Calculated properties

compound & symmetry & method & remark & density [g/cm³] & measured \\
\hline
ScVO4 & C2/m & DFT (r2SCAN) & - & 3.49 & ScVO4 (I41/amd): density = 3600 kg/m³ \\
PdZrF$_6$ & #225 & DFT (r2SCAN) & - & 3.56 & - \\
Cd2Nb2O7 & Ima2 & DFT (r2SCAN) & - & 6.16 & Cd2Nb2O7 (cubic, Fd-3m): density = 6.2 g/cm³ \\
Cs$_2$SiP$_2$ & #72 & r²SCAN+rVV10 & - & 3.65 & - \\
KAgCr$_2$O$_7$ & #62 & DFT (r2SCAN) & elastically unstable & 3.67 & - \\
Ba$_4$In$_2$N & #141 & DFT (r2SCAN) & - & 5.43 & - \\
BaSi2O2N2 & Pbcn & DFT (r2SCAN) & - & 4.53 & - \\
TlFe2Cl6 & C2 & r²SCAN+U+rVV10 & - & 3.28 & - \\
CsFeBr4 & Pnma & r²SCAN+U+rVV10 & - & 3.84 & - \\
In$_8$IrO$_8$ & #225 & DFT (r2SCAN) & - & 7.62 & - \\
Ag3SbTe3 & R3c & r²SCAN+rVV10 & - & 6.90 & - \\
La$_2$Ni$_4$ZnGa$_3$ & #115 & DFT (r2SCAN) & - & 7.56 & - \\